Computed values

adsorbate-free Ir (111) facet, surface Ir atom (bonded to 9 Ir, and to Al of the adsorbate; level with the adsorbate-free surface's top heavy atom) beside intact adsorbed AlMe2Cl, adsorbate coverage of 0.98 per nm²
functional: r2SCAN on r2SCAN+rVV10 geometries
remark: partly dissociated, with a bond stretched by over 18%
Bader charge of Ir (ground state): -0.54 e
Bader charge of Ir (with the core hole, counting its charge): -0.64 e

one Ir atom on free-standing graphene with a four-atom hole (one C and its three neighbours), where it lands
functional: r2SCAN+rVV10
Bader charge of Ir: 0.55 e
shortest Ir-C distance: 2.02 Å

single Ir atom on freestanding pristine monolayer GaS, at its adsorption site
functional: r2SCAN+rVV10
Bader charge of Ir: -0.06 e
Hirshfeld moment of Ir: 0.63 μB
net spin moment: 1 μB
shortest Ir-Ga distance: 2.23 Å
shortest Ir-S distance: 2.28 Å

interstitial metal atom, Ir, in organosilicate low-k dielectric (SiCOH) with [CH3]/[Si] = 2/3, q = -1, average of the lowest-energy sites of the cells
functional: r2SCAN
remark: the glass is a bond-switching model
Bader charge of Ir: -0.65 e
net spin moment: 0 μB

excess Ir atom in non-crystalline Ta$_{40}$W$_{35}$Si$_{25}$, inserted into the largest voids, then relaxed, average over sites
functional: r2SCAN
remark: a learned potential made the glass
Bader charge of Ir (at rest): -1.99 e
Bader volume of Ir (at rest): 20.7 Å³
magnetic moment of Ir (at rest): 0.0 μB
distance from Ir to its nearest atom (at rest): 2.36 Å

one Ir atom on free-standing pristine monolayer 1H-MoS$_2$, at 2% biaxial tension, at its adsorption site
functional: r2SCAN+rVV10
Bader charge of Ir: 0.20 e
Hirshfeld moment of Ir: 0.58 μB
net spin moment: 1 μB
shortest Ir-S distance: 2.23 Å
shortest Ir-Mo distance: 2.65 Å

Al$_3$Sc (scandium trialuminide) (Pm-3m), point defect $\mathrm{Ir_{Sc}}$
functional: r2SCAN
Bader charge of Ir: -3.75 e
magnetic moment of Ir: 0.0 μB
relaxation volume: -2.4 Å³
shortest Ir-Al distance: 2.47 Å

Al (aluminum) (Fm-3m), Ir_Al at the (111) CTB
functional: r2SCAN (VASP)
Bader charge of Ir (on the site nearest the fault plane): -4.1 e
shortest Ir-Al distance (on the site nearest the fault plane): 2.753 Å
displacement of Ir off its site (on the site nearest the fault plane): 0.00 Å
Bader charge of Ir (far from the fault): -4.2 e
shortest Ir-Al distance (far from the fault): 2.750 Å
displacement of Ir off its site (far from the fault): 0.00 Å

amorphous WN with one W atom replaced by Ir, mean value over the sites sampled
functional: r2SCAN
remark: a learned potential made the glass
Bader charge of Ir: 0.28 e
Bader volume of Ir: 16.1 Å³
magnetic moment of Ir: 0.0 μB
distance from Ir to its nearest atom: 2.01 Å

Ir adatom on a free-standing 1H-MoTe$_2$ monolayer with a V_Te2 column vacancy (top and bottom Te of the same column missing), at its adsorption site
functional: r2SCAN+rVV10
Bader charge of Ir: -0.74 e
Hirshfeld moment of Ir: 0.22 μB
net spin moment: 1 μB
shortest Ir-Mo distance: 2.38 Å

amorphous NbN with one Nb atom replaced by Ir, mean value over the sites sampled
functional: r2SCAN
remark: a learned potential made the glass
Bader charge of Ir: -0.12 e
Bader volume of Ir: 18.1 Å³
magnetic moment of Ir: 0.0 μB
distance from Ir to its nearest atom: 2.02 Å

one Ir atom on a free-standing octahedral (1T) PtS$_2$ monolayer missing one S atom from the upper face and a nearest S atom from the lower face, at its adsorption site
functional: r2SCAN+rVV10
Bader charge of Ir: 0.12 e
Hirshfeld moment of Ir: 0.85 μB
net spin moment: 1 μB
shortest Ir-Pt distance: 2.48 Å

single Ir atom on freestanding pristine monolayer MoSe$_2$ in the 1H phase, at its adsorption site
functional: r2SCAN+rVV10
Bader charge of Ir: -0.07 e
Hirshfeld moment of Ir: 0.56 μB
net spin moment: 1 μB
shortest Ir-Se distance: 2.33 Å
shortest Ir-Mo distance: 2.71 Å

an extra Ir atom in amorphous Ta39Al14N47, relaxed from the largest voids, mean over sites
functional: r2SCAN
remark: a learned potential made the glass
Bader charge of Ir (at rest): -1.38 e
Bader volume of Ir (at rest): 21.9 Å³
magnetic moment of Ir (at rest): 0.0 μB
distance from Ir to its nearest atom (at rest): 2.15 Å

gaseous tris(acetylacetonato)iridium (Ir(acac)3), Ir atom (bonded to 6 O), gas phase, single molecule
functional: r2SCAN on r2SCAN+rVV10 geometries
Bader charge of Ir (ground state): 1.57 e
Bader charge of Ir (with the core hole, counting its charge): 1.53 e

excess Ir atom in non-crystalline Mo$_2$C, inserted into the largest voids, then relaxed, average over sites
functional: r2SCAN
remark: a learned potential made the glass
Bader charge of Ir (at the easiest hop's saddle): -0.75 e
Bader volume of Ir (at the easiest hop's saddle): 17.6 Å³
magnetic moment of Ir (at the easiest hop's saddle): 0.0 μB
distance from Ir to its nearest atom (at the easiest hop's saddle): 2.17 Å